{"compound": "La2AsN", "space_group": "P4/mmm", "method": "r²SCAN", "energy of mixing from LaN and LaAs in the Fm-3m structure [meV/atom]": 393.0}